According to vdW-DF-cx, Cs₂SnF₂Br₄ (space group C2/m) has a calculated band-gap energy of 1.84 eV. According to r²SCAN+rVV10, Ta7Mo (space group I4/mmm) (+1.5% biaxial strain in the (001) plane) has a calculated band-gap energy of 0.00 eV. According to HSE06, TaSn₂S₆ (space group R-3) (under +0.75% shear between [11-20] and [0001]) has a calculated band-gap energy of 0.00 eV. According to AM05, MgLa₂C₂ (space group I4/mmm) has a calculated band-gap energy of 0.00 eV. At the HSE06 level, Sc2ZrPd (space group P4/mmm) shows a calculated band-gap energy of 0.00 eV. At the r²SCAN+rVV10 level, HfFe4Al8 (space group I4/mmm) (at 5 GPa) shows a calculated band-gap energy of 0.00 eV. According to SCAN+rVV10, Xe (space group P6₃/mmc) has a calculated band-gap energy of 6.80 eV. When Xe (solid) is measured, the band gap is 9.28 eV (ionization to conduction band bottom). At the rVV10 level, C₂H₆Mg (space group P2₁/c) shows a calculated band-gap energy of 3.36 eV. At the HSE06 level, ZnSiSe (space group P3m1) (at a pressure of 1 GPa) shows a calculated band-gap energy of 0.00 eV. At the HSE06 level, Co2PtPd (space group P4/mmm) (+0.5% uniaxial strain along [001]) shows a calculated band-gap energy of 0.00 eV. According to rev-vdW-DF2, HfPt₂Se₃Te₃ (space group Cm) (remark: doubtful: the gap is so narrow that the bands may be crossed or inverted) has a calculated band-gap energy of 0.10 eV. According to HSE06, TiPtNiZn (space group I-4m2) has a calculated band-gap energy of 0.00 eV. At the LC-ωPBE level, C₆H₈Al₂O₄ (space group P-1) (at a pressure of 3 GPa) shows a calculated band-gap energy of 8.87 eV. According to PBE0-1/3, CsAlS₂ (space group C2/c) (under uniaxial strain of -2.25% in the [010] direction) has a calculated band-gap energy of 5.85 eV. According to r²SCAN+rVV10, W₂MoS₄Te₂ (space group Cm) (under uniaxial strain of +1% in the [010] direction) has a calculated band-gap energy of 0.85 eV. At the r2SCAN level, C6N4 (space group Pm-3m) shows a calculated band-gap energy of 3.56 eV.